First-principles data

Formula & Symmetry & System & Functional & Remark & Result & measured \\
\hline
HgSn4Se5 & R-3m & - & r²SCAN & - & calculated band gap 0.00 eV & - \\
CoRhNi10 & I4/mmm & +1.5% shear strain between [001] and [110] & PBEsol & - & net magnetic moment 0.75 μB/atom & - \\
Np2KTe6 & Immm, orthorhombic & - & PBEsol & doubtful: the k-mesh, or the interpolation on it, may be too coarse & net magnetic moment 0.68 μB/atom & - \\
AuPtRh2Mg4 & R-3m, rhombohedral & - & r²SCAN & - & lattice constant a 4.421 Å; lattice constant c 21.66 Å; density 9.447 g/cm³; mean distance to the nearest neighbour 2.680 Å & - \\
CoIrTi4 & P4/mmm, tetragonal & +3.6% shear, axes [100] and [001] & PBEsol & - & calculated band gap 0.00 eV & - \\
Mn3Si & Pm-3n & - & HISS & - & calculated band gap 0.00 eV & Mn3Si (Fm-3m): band gap 0 eV (metallic, no gap) \\
TiAlAgS4 & C2, monoclinic & - & HSE06 & - & formation energy -0.99 eV/atom & - \\
VPb & P213 & - & HSE06 & - & volume 18.8 Å³/atom & - \\